DFT results

Formula & Symmetry & Method & Result \\
\hline
In$_3$GaSb$_4$ & P-43m & PET-OMat-S (machine-learned potential) & Hill-averaged shear modulus G$_H$ 18.69 GPa; Young's modulus (Voigt–Reuss–Hill average) 47.95 GPa; stiffness matrix element C11 52.49 GPa; stiffness matrix element C12 28.97 GPa; stiffness matrix element C44 25.49 GPa; ν$_H$ 0.283 \\
Cu$_4$In$_7$Sn & P-43m & MACE-MPA-0 (machine-learned potential) & Hill-averaged shear modulus G$_H$ 19.61 GPa; Young's modulus (Voigt–Reuss–Hill average) 52.62 GPa; stiffness matrix element C11 84.38 GPa; stiffness matrix element C12 40.73 GPa; stiffness matrix element C44 18.26 GPa \\